[r2SCAN+D3(BJ)] CdI2-type VI2 [P-3m1], -3% uniaxial strain along [1-100]: total magnetic moment per atom = 1.00 μ_B/atom
[HSE06 hybrid DFT] CaRhNiSi2 [#119], -1.2% uniaxial strain along [110]: softest optical mode frequency at q = 0 (negative if unstable) = 174.1 cm^-1
[r2SCAN meta-GGA] Mo4SiCN2 [Pmm2]: electron-phonon coupling parameter = 0.523, electron MFP at 300 K = 4.718 nm
[HSE06 hybrid DFT] YScGa2N4 [P4mm]: mean atomic volume = 11.4 Å³ per atom